First-principles data

1. CsScGeBr3Cl3 (P1): DFT (PBEsol) lowest optical-branch frequency at the BZ center (negative for an imaginary mode) 23.90 cm-1, ⟨ε∞⟩ 3.467, directionally averaged long-wavelength refractive index 1.862
2. ScAgGa (P-6m2): DFT (PBEsol) lowest optical-branch frequency at the BZ center (negative for an imaginary mode) 93.25 cm-1
3. cubic TiAl3: hybrid DFT (HSE06) lowest optical-branch frequency at the BZ center (negative for an imaginary mode) 268.5 cm-1
4. Cu2 S1 Se3 Si1 Zn1 (Cm, #8), under biaxial strain of +1.6% in the (001) plane: hybrid DFT (HSE06) lowest optical-branch frequency at the BZ center (negative for an imaginary mode) 68.52 cm-1
5. 1T-NbTe2 (P-3m1, #164), ε = +2.25% along [11-20], all other strain components zero: r²SCAN+D3(BJ) lowest optical-branch frequency at the BZ center (negative for an imaginary mode) 110.8 cm-1
6. C2 Mn2 Sr1 (I4/mmm, #139): DFT (r2SCAN) lowest optical-branch frequency at the BZ center (negative for an imaginary mode) 83.10 cm-1
7. wurtzite CdSe (P63mc, #186): PBEsol+D3 lowest optical-branch frequency at the BZ center (negative for an imaginary mode) 29.91 cm-1
8. TiAl3-type Pd3In (I4/mmm, #139): PET-OMAD-S (machine-learned potential) lowest optical-branch frequency at the BZ center (negative for an imaginary mode) 132.8 cm-1
9. AuAsO2 (P21/m), +1.6% biaxial strain in the (001) plane: DFT (PBEsol) (remark: doubtful) lowest optical-branch frequency at the BZ center (negative for an imaginary mode) 17.31 cm-1
10. Ga1 Li1 Se4 Zn2 (I-42m, #121): hybrid DFT (HSE06) lowest optical-branch frequency at the BZ center (negative for an imaginary mode) 76.05 cm-1
11. V4Fe (I4/m), at 6 GPa: DFT (r2SCAN) lowest optical-branch frequency at the BZ center (negative for an imaginary mode) 199.3 cm-1
12. Ti2VSi3 (Amm2), +1.6% biaxial strain in the (100) plane: PET-OMat-S (machine-learned potential) lowest optical-branch frequency at the BZ center (negative for an imaginary mode) 141.1 cm-1
13. Pd1 Pt2 Se3 Te3 (R3, #146): rVV10 lowest optical-branch frequency at the BZ center (negative for an imaginary mode) 82.09 cm-1
14. As2 Ga2 Mg1 O7 (R32, #155): DFT (PBEsol) lowest optical-branch frequency at the BZ center (negative for an imaginary mode) 22.47 cm-1, ⟨ε∞⟩ 3.640, directionally averaged long-wavelength refractive index 1.908, optical anisotropy Δn (ne − no) -0.139
15. Ba1 Ca1 O1 Te1 (P63mc, #186): DFT (PBEsol) lowest optical-branch frequency at the BZ center (negative for an imaginary mode) 46.29 cm-1, ⟨ε∞⟩ 4.761, directionally averaged long-wavelength refractive index 2.182, optical anisotropy Δn (ne − no) -0.034
16. HgF (I4/mmm): rVV10 lowest optical-branch frequency at the BZ center (negative for an imaginary mode) 43.02 cm-1
17. Ag1 Ti2 V1 (P42/mmc, #131): DFT (PBEsol) lowest optical-branch frequency at the BZ center (negative for an imaginary mode) 116.1 cm-1
18. Mg2Cd3S5 (Imm2): DFT (r2SCAN) lowest optical-branch frequency at the BZ center (negative for an imaginary mode) 43.02 cm-1, ⟨ε∞⟩ 4.694, directionally averaged long-wavelength refractive index 2.167
19. Cd2 Hf1 Zn3 (P4/mmm, #123), fixed Mg2HfZn3 cell: hybrid DFT (HSE06) lowest optical-branch frequency at the BZ center (negative for an imaginary mode) 63.22 cm-1
20. Ca1 Hf2 N4 Sr1 (P4mm, #99), +1.6% biaxial (001) strain at constant perpendicular cell length: DFT (r2SCAN) lowest optical-branch frequency at the BZ center (negative for an imaginary mode) -81.45 cm-1, ⟨ε∞⟩ 5.999, directionally averaged long-wavelength refractive index 2.449, optical anisotropy Δn (ne − no) 0.027
21. C2 Nb1 W2 (R-3m, #166): PET-OMAD-S (machine-learned potential) lowest optical-branch frequency at the BZ center (negative for an imaginary mode) 56.47 cm-1
22. Mg1 Se5 Zn4 (R-3m, #166): SevenNet-0 (machine-learned potential) lowest optical-branch frequency at the BZ center (negative for an imaginary mode) -27.38 cm-1
23. Rh2 Sc1 Zr1 (P4/mmm, #123): hybrid DFT (HSE06) lowest optical-branch frequency at the BZ center (negative for an imaginary mode) 94.66 cm-1
24. F7 K1 Lu1 Y1 (Amm2, #38): DFT (r2SCAN) lowest optical-branch frequency at the BZ center (negative for an imaginary mode) 32.91 cm-1, ⟨ε∞⟩ 2.089, directionally averaged long-wavelength refractive index 1.445
25. Ca1 Cu2 Ge2 Sc1 (P-3m1, #164): hybrid DFT (HSE06) lowest optical-branch frequency at the BZ center (negative for an imaginary mode) 52.43 cm-1
26. BeGaAlSe4 (I-4), -0.8% biaxial strain in the (001) plane: PET-OMAD-S (machine-learned potential) lowest optical-branch frequency at the BZ center (negative for an imaginary mode) 89.24 cm-1
27. VIrO4 (Cmmm): CHGNet 0.3.0 (machine-learned potential) lowest optical-branch frequency at the BZ center (negative for an imaginary mode) 56.38 cm-1
28. Y6WO12 (R-3), +1.5% biaxial strain in the (11-20) plane: DFT (PBEsol) lowest optical-branch frequency at the BZ center (negative for an imaginary mode) 104.1 cm-1, ⟨ε∞⟩ 4.591, directionally averaged long-wavelength refractive index 2.143
29. P3 W2 (P-6m2, #187): MACE-MPA-0 (machine-learned potential) lowest optical-branch frequency at the BZ center (negative for an imaginary mode) 85.08 cm-1
30. Ba1 Cu1 O2 Se1 Sr1 (I4/mmm, #139), under biaxial strain of +1% in the (001) plane: DFT (r2SCAN) lowest optical-branch frequency at the BZ center (negative for an imaginary mode) 83.34 cm-1
31. SiGe3 (R-3m): GFN1-xTB (tight binding) lowest optical-branch frequency at the BZ center (negative for an imaginary mode) 46.03 cm-1
32. Mo6 Ti1 (R-3m, #166): DFT (PBEsol) lowest optical-branch frequency at the BZ center (negative for an imaginary mode) 174.5 cm-1, phonon-limited basal-plane resistivity at 300 K 6.098 micro-ohm cm, c-axis resistivity due to electron-phonon scattering at 300 K 7.303 micro-ohm cm, e-ph coupling constant 0.256, electron mean free path (EMFP) at 300 K 14.96 nm